| compound | symmetry | case | method | electron work function [eV] |
|---|---|---|---|---|
| (100) ordered YMg₀.₂Zn₀.₈ surface | P4/mmm | terminated by MgZn₂ (out of MgZn₄) over 5 Y | r²SCAN | 3.75 |